Relaxed structures from a DFT study of a Ge vacancy near the interface of SiO2 on Si0.75Ge0.25(110) strained to Si

They can include metastable forms and reference structures, such as a clean host or a free molecule. Learned potentials proposed many of the starting structures, and made any amorphous part.

A periodic cell (Ge23H6O73Si128, charge -4), relaxed in HSE06:
230
Lattice="10.8886 0 0 0 11.5491 0 -0.1192 0.8476 31.2664" pbc="T T T"
Si 1.492 4.113 0.562
Si 7.96 6.104 0.643
Si 1.487 0.342 0.66
Si 7.929 2.188 0.673
Si 2.847 6.059 0.697
Si 1.45 7.923 0.672
Si 2.72 9.901 0.749
Si 2.89 2.227 0.807
Si 8.054 9.962 0.814
Si 6.615 0.246 0.88
Si 6.677 4.161 0.866
Si 6.696 8.057 0.857
Si -0.007 0.323 2.528
Si 9.485 2.224 2.489
Si 0.008 4.144 2.473
Si 9.48 6.046 2.479
Ge 0.004 7.973 2.589
Si 9.523 9.949 2.62
Si 4.009 6.067 2.731
Si 3.981 9.926 2.731
Si 5.34 0.271 2.811
Si 4.036 2.204 2.816
Ge 5.397 4.148 2.843
Ge 5.386 8.012 2.815
Si 8.155 2.211 4.501
Si 1.271 4.183 4.515
Si 8.2 6.065 4.521
Si 1.222 0.289 4.57
Si 6.777 0.307 4.647
Si 2.658 6.067 4.63
Si 1.284 7.964 4.641
Ge 8.186 9.921 4.62
Ge 2.603 2.219 4.679
Si 6.853 4.151 4.693
Si 6.818 7.963 4.698
Ge 2.638 9.922 4.674
Si 10.851 0.256 6.545
Ge 9.459 2.18 6.52
Ge 10.861 4.168 6.53
Si 4.073 6.063 6.536
Si 9.489 6.11 6.499
Si 5.459 0.273 6.6
Ge 4.072 2.226 6.632
Si 5.469 4.167 6.59
Si 5.433 7.989 6.606
Si 10.857 8.002 6.586
Si 4.078 9.916 6.603
Si 9.498 9.908 6.614
Ge 1.329 0.283 8.524
Si 6.785 0.272 8.537
Si 8.12 2.198 8.512
Si 1.332 4.124 8.521
Si 6.775 4.117 8.526
Ge 2.713 6.074 8.514
Ge 8.125 6.082 8.468
Si 1.323 8.02 8.522
Si 2.735 9.892 8.541
Si 8.16 9.917 8.546
Si 2.697 2.234 8.577
Si 6.749 8.032 8.561
Si 9.485 2.185 10.441
Si -0.026 4.096 10.445
Si 4.008 2.205 10.515
Ge 5.414 4.137 10.494
Si 4.095 6.114 10.466
Ge 9.552 6.095 10.454
Si 5.452 8.014 10.532
Si 0.007 8.073 10.481
Si 4.038 9.875 10.508
Si 9.447 9.916 10.516
Ge 5.424 11.821 10.521
Si 10.839 11.803 10.498
Si 2.63 2.163 12.415
Si 8.136 2.176 12.381
Si 1.319 4.119 12.384
Si 6.817 4.107 12.431
Ge 2.645 6.112 12.361
Ge 8.132 6.104 12.445
Si 2.668 9.919 12.425
Si 6.867 11.746 12.441
Si 1.243 8.053 12.499
Si 6.822 8.112 12.456
Si 1.262 11.8 12.47
Ge 8.442 9.899 12.744
Ge 9.661 2.087 14.233
Si 4.059 2.162 14.29
Si 5.399 4.087 14.306
Si 10.826 4.183 14.288
Ge 4.104 6.108 14.325
Si 9.632 6.23 14.308
Ge 10.595 11.277 14.34
Si 5.44 11.822 14.322
Si 5.451 8.067 14.387
Si 10.653 8.377 14.353
Si 4.022 9.931 14.379
Si 8.261 9.904 15.996
Si 1.464 4.121 16.089
Ge 8.069 6.109 16.131
Si 2.729 2.143 16.215
Ge 8.198 2.172 16.183
Si 6.779 4.104 16.191
Si 2.67 6.106 16.229
Si 1.242 8.005 16.224
Si 6.817 11.741 16.235
Si 1.274 11.833 16.207
Si 2.644 9.912 16.339
Si 6.75 8.13 16.371
Si 0.175 4.202 17.986
Si 9.524 5.966 17.976
Si 9.335 9.997 18.044
Si 4.121 2.187 18.13
Si 9.663 2.325 18.087
Si 5.456 4.117 18.126
Si 4.035 5.995 18.131
Si 10.662 8.026 18.118
Si 5.44 11.785 18.141
Si -0.051 11.802 18.164
Si 5.272 7.965 18.289
Si 3.958 9.98 18.32
H 3.234 2.221 19.337
O 8.649 5.518 19.331
O 8.673 2.763 19.36
O 1.011 4.348 19.442
O 6.407 4.122 19.503
O 3.157 5.909 19.541
O 8.545 10.136 19.532
O 6.374 11.714 19.526
O 0.791 11.611 19.6
O 3.079 10.28 19.729
Si 7.981 4.14 19.839
O 6.079 7.692 19.759
Si 1.895 5.347 20.345
Si 0.26 7.938 20.388
Si 7.418 10.863 20.392
Si 1.709 10.655 20.505
O 1.037 6.591 20.916
O 1.008 9.273 20.976
H 9.84 7.918 21.084
Si 6.117 8.21 21.261
O 6.681 9.72 21.298
O 8.216 4.141 21.436
O 8.053 11.901 21.485
O 2.424 4.537 21.658
O 1.885 11.447 21.931
O 4.647 8.243 21.979
O 6.971 7.235 22.279
O 4.893 3.973 22.539
O 3.021 2.115 22.563
Si 3.291 3.704 22.684
Si 8.676 4.604 22.873
Si 7.657 0.832 22.955
O 6.56 2.009 22.985
O 9.161 6.153 22.997
Si 2.019 0.977 23.103
O 9.904 3.715 23.42
Si 8.091 7.283 23.449
Si 6.042 3.421 23.543
O 0.643 1.672 23.626
Si 4.469 8.355 23.568
O 8.428 8.873 23.642
O 8.97 1.276 23.773
O 7.321 4.386 23.767
O 6.986 11.168 23.762
O 3.26 9.334 23.952
Si 10.15 2.296 24.147
H 0.436 9.609 24.102
O 2.902 4.063 24.236
O 4.093 6.898 24.194
O 5.836 8.908 24.255
Si 7.232 9.718 24.372
O 2.621 11.788 24.429
O 0.84 9.856 24.935
Si 2.406 10.27 24.947
O 5.314 3.281 25
O 7.817 6.867 25.022
Si 3.873 3.813 25.509
Si 3.583 6.712 25.717
O 10.075 2.555 25.761
O 1.983 6.949 25.84
O 7.61 9.95 25.93
O 10.259 7.141 26.138
O 9.011 4.891 26.331
O 3.993 5.246 26.263
Si 8.775 6.489 26.27
H 6.63 12.261 26.44
O 3.251 2.708 26.496
O 2.901 10.07 26.484
O 4.334 7.846 26.575
Si 9.443 3.462 26.943
Si 0.785 7.077 26.911
Si 6.78 10.9 26.955
O 5.343 10.242 27.187
Si 4.075 9.281 27.271
O 8.092 7.055 27.62
O 8.136 2.814 27.658
O 1.388 1.345 27.81
Si 2.658 2.327 27.936
O 0.872 5.827 27.915
O 1 8.354 27.862
O 10.491 3.636 28.167
O 7.513 10.932 28.39
O 9.89 12.064 28.568
O 2.18 3.686 28.674
O 9.695 9.472 28.721
O 3.76 1.548 28.828
Si 0.795 4.508 28.813
O 3.856 8.903 28.832
O 7.387 4.977 28.924
Si 7.46 3.383 29.021
Si 7.406 6.574 28.997
Si 0.562 12.155 28.982
O 5.934 2.884 29.102
O 5.892 7.15 29.079
Si 0.371 9.218 29.055
O 1.131 10.646 29.113
Si 8.94 10.855 29.092
Si 4.796 2.112 29.937
Si 4.751 8.008 29.855
O 8.308 2.95 30.336
O 8.29 7.014 30.287
O 0.689 1.348 30.408
O 0.557 4.868 30.367
O 0.505 8.549 30.51
O 3.757 7.015 30.654
O 8.81 10.944 30.684
O 5.507 0.954 30.8
O 3.965 3.088 30.913
O 5.517 9.014 30.851
H 3.533 10.771 30.863
H 5.597 5.043 31.002

A periodic cell (Ge47H12O146Si256, charge +2), relaxed in HSE06:
461
Lattice="10.8886 11.5491 0 -10.8886 11.5491 0 -0.1192 0.8476 31.2664" pbc="T T T"
Si 1.509 4.092 0.555
Si -2.926 6.083 0.642
Si -9.39 11.871 0.639
Si 1.499 11.872 0.637
Si 1.509 15.645 0.553
Si -2.925 17.632 0.641
Si 2.86 6.037 0.681
Si 1.468 7.902 0.657
Si -8.162 9.883 0.723
Si 2.728 9.883 0.72
Si -2.955 13.717 0.653
Si 7.933 13.719 0.653
Si 2.861 17.59 0.68
Si 1.465 19.453 0.662
Si 6.706 8.037 0.85
Si -2.826 9.942 0.809
Si 8.061 9.942 0.809
Si -7.987 13.753 0.791
Si 2.901 13.755 0.79
Si -4.18 8.038 0.851
Si -4.26 11.775 0.868
Si 6.629 11.776 0.869
Si -4.204 15.689 0.85
Si 6.683 15.69 0.852
Si -0.001 0.307 2.515
Si -1.393 2.207 2.469
Si 0.015 4.125 2.461
Si -1.396 6.026 2.471
Si 0 11.856 2.514
Si -1.391 13.756 2.468
Si 0.015 15.675 2.46
Si -1.396 17.577 2.471
Ge 0.01 7.955 2.568
Si -1.35 9.93 2.618
Ge 0.012 19.504 2.578
Si -1.351 21.478 2.618
Si 4.026 6.047 2.716
Si -6.902 9.907 2.708
Si 3.989 9.908 2.704
Si 4.024 17.599 2.716
Ge -5.498 7.997 2.803
Ge 5.389 7.996 2.804
Si -5.545 11.798 2.796
Si 5.343 11.801 2.796
Si -6.838 13.731 2.801
Si 4.048 13.733 2.801
Ge -5.485 15.675 2.824
Ge 5.401 15.678 2.824
Si 1.281 4.162 4.49
Si -2.69 6.046 4.496
Si -9.658 11.821 4.546
Si 1.232 11.823 4.545
Si -2.73 13.744 4.467
Si 8.157 13.748 4.468
Si 1.281 15.715 4.489
Si -2.688 17.596 4.498
Si 2.663 6.048 4.602
Si 1.301 7.946 4.602
Ge -8.25 9.905 4.645
Ge -2.705 9.908 4.601
Ge 2.639 9.907 4.641
Ge 8.184 9.909 4.601
Si -4.104 11.842 4.623
Si 6.786 11.843 4.621
Ge -8.283 13.75 4.65
Ge 2.605 13.753 4.65
Si 2.663 17.6 4.603
Si 1.295 19.495 4.616
Si -4.063 7.948 4.676
Si 6.827 7.948 4.675
Si -4.027 15.682 4.667
Si 6.857 15.684 4.669
Si -0.043 0.247 6.51
Ge -1.43 2.168 6.48
Ge -0.023 4.149 6.495
Si 4.09 6.043 6.49
Si -1.395 6.087 6.463
Si -0.038 7.981 6.528
Si -0.04 11.796 6.511
Ge -1.427 13.72 6.479
Ge -0.024 15.701 6.493
Si -1.391 17.641 6.463
Si 4.076 17.595 6.5
Si -5.462 7.975 6.566
Si 5.434 7.975 6.571
Si -6.809 9.903 6.566
Si -1.379 9.894 6.581
Si 4.09 9.904 6.555
Si -5.433 11.807 6.56
Si 5.459 11.814 6.561
Ge -6.813 13.757 6.59
Ge 4.075 13.761 6.59
Si -5.418 15.692 6.556
Si 5.465 15.7 6.556
Si -0.029 19.532 6.553
Si -1.377 21.441 6.579
Ge -2.783 6.068 8.411
Si 1.366 7.997 8.421
Ge -2.763 17.613 8.42
Si 1.34 4.099 8.477
Ge 2.723 6.042 8.46
Si -4.156 8.013 8.521
Si 6.755 8.012 8.516
Si -8.157 9.88 8.496
Si -2.757 9.9 8.489
Si 2.741 9.886 8.49
Si 8.148 9.904 8.496
Ge -9.548 11.822 8.468
Si -4.104 11.82 8.49
Ge 1.351 11.83 8.468
Si 6.79 11.815 8.487
Si -2.766 13.738 8.467
Si 8.12 13.745 8.47
Si -8.176 13.764 8.537
Si 2.712 13.784 8.537
Si -4.113 15.656 8.488
Si 1.33 15.658 8.477
Si 6.765 15.652 8.493
Ge 2.708 17.602 8.464
Si 1.334 19.552 8.475
Si -0.021 8.023 10.346
Si -1.402 2.194 10.389
Si -0.011 4.09 10.398
Ge -1.36 6.052 10.386
Si 4.107 6.094 10.395
Si -1.389 9.916 10.404
Si 4.052 9.852 10.443
Si -10.924 11.829 10.434
Si -0.036 11.822 10.425
Si -1.402 13.739 10.388
Si -0.011 15.633 10.406
Ge -1.339 17.614 10.39
Si 4.057 17.636 10.425
Si 0.019 19.576 10.429
Si -1.373 21.457 10.408
Si -5.494 7.991 10.457
Si 5.453 7.99 10.484
Si -6.875 9.87 10.469
Ge -5.47 11.795 10.458
Ge 5.413 11.834 10.455
Si -6.874 13.745 10.479
Si 4.014 13.764 10.48
Ge -5.46 15.657 10.467
Ge 5.43 15.7 10.473
Si 1.507 8.024 12.084
Si -2.745 13.718 12.32
Si 8.146 13.776 12.323
Si 1.297 4.111 12.351
Ge 2.709 6.024 12.361
Ge -2.733 6.128 12.399
Si -4.197 7.999 12.412
Si 6.772 7.999 12.435
Ge -2.704 9.835 12.402
Si -8.193 9.908 12.421
Si 2.733 9.95 12.431
Ge 8.178 9.917 12.387
Si -9.552 11.817 12.356
Si -4.086 11.809 12.421
Si 1.327 11.806 12.352
Si 6.791 11.853 12.41
Si -8.217 13.742 12.403
Si 2.672 13.742 12.403
Si -4.09 15.637 12.42
Si 1.311 15.649 12.35
Si 6.809 15.678 12.433
Ge -2.737 17.598 12.382
Ge 2.665 17.619 12.353
Si 1.299 19.577 12.406
Ge -1.348 2.359 14.247
Ge -1.348 13.643 14.242
Si 0.002 4.398 14.291
Ge 4.138 6.086 14.334
Si -1.303 6.494 14.304
Ge 0.009 11.554 14.34
Si -5.463 11.812 14.319
Si 5.428 11.844 14.323
Ge -10.872 11.862 14.346
Si -6.825 13.718 14.295
Si 4.061 13.731 14.297
Si -5.454 15.612 14.329
Si 0.008 15.639 14.294
Si 5.428 15.642 14.324
Si -1.344 17.588 14.304
Ge 4.087 17.624 14.331
Si -5.475 8.041 14.399
Si 5.466 8.044 14.397
Si -1.339 9.445 14.368
Si -6.87 9.923 14.389
Si 4.065 9.915 14.389
Si -0.028 19.535 14.353
Si -1.389 21.451 14.374
Si 1.449 4.12 16.136
Si 2.734 6.036 16.248
Ge -2.788 6.129 16.161
Si -2.774 9.828 16.229
Si -4.083 11.784 16.211
Si 6.775 11.841 16.241
Si -8.105 13.732 16.243
Si 2.776 13.718 16.243
Si -4.125 15.628 16.249
Si 1.451 15.643 16.151
Si 6.775 15.674 16.229
Ge -2.796 17.6 16.19
Si 8.093 9.922 16.256
Si 1.337 11.845 16.324
Si -9.534 11.869 16.333
Ge -2.671 13.716 16.255
Ge 8.218 13.774 16.259
Si 2.716 17.587 16.265
Si -4.241 8.022 16.42
Si 6.713 8.024 16.398
Si -8.186 9.935 16.373
Si 2.715 9.953 16.354
Ge 1.296 19.529 16.366
Si 1.518 7.982 16.688
Si -1.353 5.926 18.019
Si 0.206 4.19 18.067
Si 0.192 15.748 18.075
Si -1.366 17.494 18.054
Si -1.214 2.331 18.177
Si 4.052 5.988 18.209
Si -0.219 7.979 18.237
Si -1.468 9.989 18.157
Si -5.395 11.763 18.171
Si 5.457 11.815 18.188
Si -6.741 13.707 18.175
Si 4.133 13.75 18.179
Si -1.225 13.888 18.174
Si -5.427 15.636 18.21
Si 5.473 15.685 18.198
Si 4.024 17.532 18.202
Si -1.476 21.531 18.172
Si -0.031 11.83 18.261
Si -0.231 19.531 18.256
Si -0.028 23.369 18.261
Si -5.634 7.944 18.395
Si 5.298 7.947 18.376
Si -6.893 9.985 18.378
Si 4.003 9.974 18.389
O -2.281 5.513 19.313
O -2.293 17.056 19.345
H -7.642 13.665 19.363
H 3.231 13.768 19.367
O -2.274 14.31 19.367
O 8.648 14.319 19.384
O 1.059 4.34 19.479
O -2.341 10.101 19.546
O -4.425 11.716 19.496
O 6.409 11.712 19.52
O 1.041 15.88 19.49
O 3.123 5.957 19.554
O 8.521 10.13 19.55
O -10.031 11.597 19.623
O 0.864 11.597 19.615
O -4.504 15.669 19.574
O 6.404 15.665 19.559
O 3.113 17.489 19.561
O -7.747 10.332 19.749
O 3.126 10.293 19.748
O -4.816 7.671 19.81
O 6.088 7.678 19.805
Si -2.913 4.145 19.923
Si -2.926 15.685 19.932
Si 1.928 5.326 20.431
Si 1.911 16.873 20.438
Si 0.287 7.923 20.545
Si -3.449 10.857 20.453
Si 7.415 10.867 20.462
Si 0.296 19.482 20.534
Si -9.106 10.671 20.581
Si 1.774 10.668 20.581
O 1.031 6.554 20.978
O 1.076 9.262 20.962
O 1.024 18.102 20.988
O 1.116 20.806 20.967
H -1.048 7.948 21.16
H -1.015 19.53 21.204
Si -4.781 8.195 21.339
Si 6.111 8.193 21.339
O -4.228 9.713 21.278
O 6.647 9.716 21.29
O -2.608 4.172 21.475
O -2.801 11.896 21.498
O 8.062 11.914 21.5
O -2.612 15.684 21.484
O 2.505 4.519 21.681
O 2.489 16.056 21.685
O -6.255 8.238 22.013
O 4.632 8.223 22.006
O -8.938 11.475 21.955
O 1.952 11.465 21.953
O -3.893 7.226 22.3
O -3.894 18.771 22.298
O 3.083 13.649 22.58
O -7.806 13.656 22.577
O -5.937 15.519 22.57
O 4.944 15.52 22.572
Si -7.528 15.235 22.747
Si 3.351 15.232 22.747
Si -2.167 4.617 22.944
Si -2.165 16.152 22.945
O -1.701 6.175 23.017
Si -3.183 12.381 22.997
Si 7.699 12.388 23.006
O -4.268 13.567 22.994
O 6.617 13.575 23.014
O -1.706 17.711 23.01
Si -8.813 12.538 23.164
Si 2.077 12.531 23.166
O -0.939 3.718 23.446
O -0.932 15.261 23.449
Si -2.787 7.283 23.503
Si -2.782 18.826 23.497
O 0.703 1.704 23.636
Si 4.45 8.344 23.615
Si -6.438 8.353 23.621
O 0.702 13.238 23.639
Si -4.802 14.96 23.597
Si 6.08 14.973 23.602
O -2.466 8.874 23.665
O -2.468 20.419 23.662
O -3.532 4.399 23.802
O -3.874 11.161 23.759
O 7.017 11.162 23.767
O -1.851 12.814 23.768
O 9.039 12.816 23.764
O -3.527 15.932 23.81
O -7.664 9.312 23.987
O 3.218 9.298 23.977
Si -0.686 2.294 24.179
O 4.107 6.876 24.219
O 5.832 8.92 24.242
Si -0.684 13.837 24.182
O 4.104 18.433 24.22
O 2.944 4.053 24.273
O -5.052 8.919 24.25
O 2.938 15.597 24.275
Si -3.654 9.723 24.413
Si 7.233 9.718 24.411
O -8.209 11.794 24.468
O 2.683 11.78 24.464
O 0.8 10.073 24.832
O 0.801 21.63 24.836
H 0.368 9.225 24.933
H 0.379 20.774 24.902
Si -8.494 10.283 24.983
Si 2.395 10.27 24.979
O -5.543 14.811 25.036
O 5.346 14.831 25.044
O -3.048 6.857 25.061
O -3.047 18.401 25.055
Si -6.982 15.348 25.561
Si 3.901 15.356 25.565
O -0.781 2.541 25.782
Si 3.615 6.699 25.756
O -0.779 14.086 25.785
Si 3.607 18.257 25.756
O 2.013 6.948 25.876
O 2.006 18.511 25.871
O 7.595 9.945 25.965
O -3.287 9.956 25.964
O -0.588 7.153 26.14
O -0.592 18.705 26.142
O -1.819 4.887 26.342
O 4.024 5.235 26.303
Si -2.069 6.481 26.299
O -1.816 16.434 26.341
O 4.009 16.792 26.306
Si -2.071 18.028 26.297
O -8.007 10.034 26.511
O 2.884 10.02 26.505
H -4.228 12.278 26.488
H 6.655 12.269 26.481
O -7.62 14.241 26.528
O 3.271 14.244 26.531
O 4.38 7.844 26.585
O -6.516 7.852 26.586
Si -1.423 3.447 26.96
Si 0.813 7.04 26.952
Si -4.114 10.912 26.996
Si 6.772 10.905 26.994
Si -1.421 14.995 26.961
Si 0.81 18.593 26.951
O -5.565 10.275 27.196
O 5.322 10.269 27.205
Si -6.805 9.28 27.289
Si 4.085 9.27 27.288
O -2.749 14.361 27.648
O 8.139 14.361 27.647
O -2.749 18.588 27.647
O -2.743 7.042 27.65
O -9.495 12.864 27.819
O 1.393 12.865 27.818
O 0.882 5.785 27.935
O 1.008 8.327 27.892
O 0.885 17.33 27.925
O 1.007 19.873 27.9
Si -8.225 13.843 27.958
Si 2.664 13.844 27.959
O -0.395 3.598 28.202
O -0.395 15.147 28.204
O -3.391 10.905 28.439
O 7.498 10.908 28.435
O -1.004 12.043 28.574
O 9.885 12.043 28.575
O 2.186 3.644 28.717
O -1.197 9.447 28.734
O 2.186 15.193 28.721
O -1.199 20.996 28.735
Si 0.801 4.467 28.835
O -7.021 8.889 28.848
O 3.863 8.879 28.847
Si 0.802 16.018 28.833
O -3.498 4.964 28.95
O -7.129 13.06 28.854
O 3.759 13.059 28.856
Si -3.456 6.56 29.008
Si -10.332 12.132 28.984
Si 0.556 12.133 28.983
Si -3.42 14.915 29.013
Si 7.467 14.917 29.013
O -3.494 16.511 28.954
Si -3.457 18.107 29.008
O -4.962 7.151 29.097
Si 0.365 9.197 29.071
Si -1.947 10.832 29.103
Si 8.94 10.833 29.103
O -4.941 14.405 29.109
O 5.946 14.405 29.109
O -4.963 18.695 29.098
Si 0.362 20.746 29.076
O 1.124 10.625 29.152
O 1.123 22.173 29.155
Si -6.119 7.993 29.855
Si 4.767 7.988 29.856
Si -6.079 13.632 29.936
Si 4.809 13.632 29.936
O -2.572 6.991 30.31
O -2.57 14.475 30.334
O 8.317 14.479 30.334
O -2.572 18.542 30.308
O 0.557 4.845 30.389
O -10.211 12.883 30.415
O 0.677 12.883 30.415
O 0.557 16.402 30.386
O 0.493 8.521 30.53
O 0.486 20.073 30.537
O 3.783 6.984 30.664
O -2.045 10.921 30.708
O 8.839 10.922 30.707
O 3.782 18.54 30.662
O -5.373 12.472 30.81
O 5.515 12.473 30.81
O -5.378 8.999 30.877
O 5.508 8.996 30.876
H -7.325 10.752 30.861
H 3.566 10.752 30.859
O -6.891 14.61 30.936
O 3.998 14.611 30.936
H -5.305 16.578 31.009
H 5.583 16.58 31.009
